Within vdW-DF-cx, intermetallic RuIr₄Co₃ (P4/mmm) is found to have a magnetization M of 0.4 μB per atom. An isolated sheet of NiPSe₃ (nickel phosphorus triselenide) (R-3) (1 layer) was studied in TM (remark: not the ground state), where its magnetization M equals 0.4 μB per atom. Within HSE06 hybrid DFT, CrPd8 (I4/mmm) (remark: not the ground state) is found to have a magnetization M of 0.2 μB per atom. Within HSE06 hybrid DFT, Cd6MgMnS4Se4 (P2/m) is found to have a magnetization M of 0.3 μB per atom. Within r2SCAN meta-GGA, intermetallic Fe₆Sn (C2/m) is found to have a magnetization M of 2.2 μB per atom. A (100) slab of neptunium copper germanide NpCu₂Ge₂ (I4/mmm) (4.0 Å film) was studied in PBEsol+SOC, where its magnetization M equals 0.7 μB per atom. A (10-11) slab of lanthanum manganese tin germanide LaMn₆Sn₄Ge₂ (P6/mmm) (4.1 Å film) was studied in GGA-PBEsol, where its magnetization M equals 1.4 μB per atom. intermetallic BaCaMn₄Bi₄ (Pm) was studied in GGA-PBEsol (remark: not the ground state), where its magnetization M equals 1.4 μB per atom. Within SOGGA, Ca2MnI6 (P-31m) is found to have a magnetization M of 0.6 μB per atom. Within GGA-PBEsol, the iron cobalt boride FeCo₂B (Pna2₁) is found to have a magnetization M of 1.0 μB per atom. Within r2SCAN+rVV10, InMnGaF6 (P312) is found to have a magnetization M of 0.6 μB per atom. Within HSE06 hybrid DFT, intermetallic MnFe₂Ni₂(110) (P4/mmm) (6.9 Å film) is found to have a magnetization M of 2.4 μB per atom.